Simulation summary

r2SCAN+rVV10 run on TiCs2O2F2 (#44) finished: formation energy from the elements = -3.09 eV atom⁻¹
DFT-r2SCAN run on Pd2K5As2 (#63) finished: crystal density = 3.46 g/cc, energy relative to competing phases = 12 meV atom⁻¹, energy of cohesion = 2.45 eV atom⁻¹, DOS(E_F) = 0.33 per eV per atom
DFT-r2SCAN run on PdAs (#225) finished: width of the photon-energy interval showing hyperbolic behaviour = 0.00 eV, metric chroma (C*) = 17, CIELAB L* = 95, a* (CIE 1976 L*a*b*) = -4, CIELAB b* = 17, lowest plasma energy ħω_p over all polarisations = 9.02 eV
HSE06+D3 run on In2Se3 (#164) finished: high-frequency dielectric constant = 8.66, frequency of the softest optical mode at the Brillouin-zone center = -79 cm-1, highest Γ-point phonon frequency including LO–TO splitting = 226 cm-1; vs experimental value: In2Se3 (phase not stated): electronic permittivity = 9.53
r2SCAN, of the electrons alone, at long wavelengths run on ZrV2O7 (R-3) finished: refr. index = 1.891, birefringence = 0.036
DFT-HSE06 run on Na2As2SeS3 (P1) finished: computed bandgap energy = 2.17 eV
DFT-PBEsol run on Mg2Ir3Zn (P63/mmc) finished: formation energy from the elements = -0.19 eV atom⁻¹
a learned potential, on a structure that the potential relaxed and DFT didn't run on Sc5ZrTcRu (C2) finished: MLIP-relaxed volume (no DFT relaxation) = 20.68 Å³/atom, MLIP formation energy (MLIP-relaxed structure, no DFT relaxation) = -0.208 eV atom⁻¹, ΔE_MLIP vs. competing phases (MLIP-relaxed, not DFT-relaxed) = 64 meV atom⁻¹
DFT-PBEsol run on CdLa2H2 (#139) finished: intrinsic (phonon-limited) resistivity along the easy transport direction at 300 K = 37.51 μΩ-cm, electrical resistivity anisotropy ratio (max/min) = 3.09, ρ(300 K) for 8 nm × 8 nm wire = 50.8 μΩ-cm
DFT-r2SCAN run on SnAuSm3S7 (#173) finished: formation energy from the elements = -1.63 eV atom⁻¹
DFT-r2SCAN run on Pt2Y3 (#148) finished: root mean square Fermi velocity = 1.67 10⁵ m/s
r2SCAN+rVV10 run on tetragonal BiOBr finished: crystal density = 8.08 g/cc, energy relative to competing phases = -90 meV atom⁻¹, energy of cohesion = 3.59 eV atom⁻¹; vs experimental value: density = 8.082 g/cm³ (tetragonal, E0_1 type)
r2SCAN+rVV10 run on BeBF5 (#5) finished: average volume per atom = 12.9 Å³/atom
r2SCAN+D4 run on Hg2SbF6 (C2/m) finished: computed bandgap energy = 1.05 eV
r2SCAN+rVV10 run on PbCs2GeI6 (#225) finished: average volume per atom = 44.8 Å³/atom
DFT-r2SCAN run on BiAgO2 (#11) (remark: without LO-TO splitting) finished: highest optical phonon frequency at Γ = 573 cm-1
DFT-HSE06 run on Zn2Si2As3P (#42) finished: computed E_g (direct) = 1.08 eV
DFT-r2SCAN run on Li2SO4·H2O (#4) finished: formation energy from the elements = -1.75 eV atom⁻¹; vs experimental value: formation enthalpy = -1736 kJ/mol for Li2SO4(H2O) (298.15 K)
DFT-r2SCAN run on TcO3 (#221) finished: magnetization M = 0.00 Bohr magnetons per atom
DFT-r2SCAN run on W2B2O9 (#35) finished: average volume per atom = 16.4 Å³/atom
anisotropic Eliashberg theory in PBEsol run on ZrScSi2 (#38) finished: anisotropic Eliashberg T_c = 0.0 K
DFT-r2SCAN run on AlMg2B6 (#191) finished: crystal density = 2.84 g/cc, energy relative to competing phases = -1 meV atom⁻¹, energy of cohesion = 5.09 eV atom⁻¹, DOS(E_F) = 0.15 per eV per atom
r2SCAN+rVV10 run on Hf2PbN3 (#166) finished: solar-weighted absorptance of a planar surface = 61 %, −ε′/ε″ (633 nm) = 0.00, reflectance at 633 nm = 33 %
DFT-r2SCAN run on TaNd3O7 (#63) (remark: 4f levels left out) finished: computed E_g (direct) = 3.95 eV